HSE06 on r²SCAN geometries run on amorphous form of InGaZnO4, In atom (bonded to 6 O; 3.75 Å from the defect) at an O vacancy holding one H (charge -1; as H on metal; the missing O was bonded to 3 In and 1 Ga; nearest metals In at 1.6 Å, In at 1.8 Å, In at 2.2 Å, Zn at 3.5 Å and Ga at 3.6 Å) (remark: such values missed their lab check, which had only other elements; a learned potential made the glass; metals trap two of the electrons, and in HSE06 such forms are almost never as stable as charge +1; the sign means little, as η is near 1) finished: quadrupole coupling constant C_Q of ¹¹⁵In = 95 MHz